First-principles data

| crystal | space group | system | theory | remark | result |
|---|---|---|---|---|---|
| parallel bilayer of Sb2Te3 sliding from AbCaB CaBcA to AbCaB AbCaB stacking | - | stacking notation starts at the bottom, capitals mark anions | rev-vdW-DF2 | not checked against measurements; sensitive to the choice of valence shells | interlayer binding energy (in AbCaB CaBcA stacking) 23.47 meV/Å²; sliding barrier (out of AbCaB CaBcA stacking) 63.77 meV per unit cell; sliding barrier per area (out of AbCaB CaBcA stacking) 4.028 meV/Å²; sliding barrier (out of AbCaB AbCaB stacking) 13.93 meV per unit cell; peak interlayer shear stress (out of AbCaB CaBcA stacking) 735 MPa |
| amorphous Ga2O3 | - | O atom (bonded to 3 Ga; to 2 Ga without the defect; 3.34 Å from the defect) at an O vacancy (charge +2; the missing O was bonded to 3 Ga; nearest metals Ga at 2.0 Å, Ga at 2.2 Å, Ga at 2.6 Å, Ga at 3.1 Å and Ga at 3.4 Å) | LAK on r²SCAN geometries | such values missed their lab check; a learned potential made the glass | ¹⁷O quadrupolar coupling constant C_Q 4.37 MHz |
| Re-substituted 2H-MoSe2 (P63/mmc, 4.17% of Mo replaced, N_Re = 6.7×10²⁰ cm⁻³) | - | bulk layered solid, periodic dopant array in the neutral charge state, lattice constrained to that of the undoped solid (r2SCAN+rVV10) | r²SCAN+rVV10 | not checked against measurements; rough, as the carriers share unlike valleys | average relative change in lattice parameter for an unconstrained cell -0.102 %; Δc/c upon cell relaxation -0.173 %; basal-plane strain upon cell relaxation -0.066 %; relative change in lattice parameter per unit dopant concentration -1.51 Å³; calculated ΔEg from dopant-induced strain only -0.008 eV |
| wurtzite GaN | - | B–Mn defect pair (B_{Ga}–Mn_{Ga}), charge +1, spin 3/2, about C1 symmetry, nucleus: Mn with 4 N at 1.87 to 1.94 Å, part of the defect and with the most spin | hybrid DFT (HSE06) | - | net unpaired spin inside the atomic Voronoi polyhedron 3.165 electrons; s-projected spin magnetization within the atom's PAW sphere 0.024 electrons; atomic p spin population ρp (PAW sphere) 0.022 electrons; d-projected spin magnetization within the atom's PAW sphere 3.066 electrons |
| adsorbate-free RuAl(110) | - | ordered monolayer of the alkyne C10H18 (R-C≡CH → RCC* + ½ H2, R = octyl), Γ = 3.19 molecules nm⁻², 2/cell | rev-vdW-DF2 | r2SCAN+rVV10's magnetism here may be an artefact | count of tail torsion angles in the gauche state 0 per cell; mean count of surface attachment bonds 3.5 per molecule; mean C_ads–Ru_surf bond length 2.05 Å; adsorbate–surface C–Al bond length 2.29 Å |
| BN | F-43m | Be–Be defect pair (Be_{B}–Be_{B}), charge 0, atom: N with 2 B at 1.48 Å and 2 Be at 1.65 to 1.67 Å, 1.7 Å from the defect | DFT (r2SCAN) | the ground state's spin is unsure | N Bader charge q (ground state) -2.08 e |
| Si3H8* on Si-terminated tetragonal MoSi2(112) with Cl* preadsorbed at 8.1 nm⁻² | - | supercell area of 1.24 nm² | rev-vdW-DF2 | this method missed its lab check on clean surfaces; the surface itself rearranges; the layer has a lower arrangement that the search missed; may include a further rebuilding of the surface | binding energy to the surface (negative if bound) -0.49 eV; change in adsorption energy relative to the clean surface (positive = weaker binding) 0.06 eV |
| dangling bond on a Si atom with two Si-Ge bonds and one Si-O bond near the interface of a HfO2/SiO2 gate stack on Si0.75Ge0.25(001) pseudomorphically strained to Si | - | 0.4 Å into the Si0.75Ge0.25 from interface 4, the lower (001) face of Si0.75Ge0.25 against SiO2, total charge 0, reaction: Si-H + H2S → Si-SH + H2 | DFT (r2SCAN) | one path at one site in one model; the products have a lower arrangement; not checked against measurements | activation energy of the reverse reaction 1.04 eV; ΔE_rxn 0.48 eV |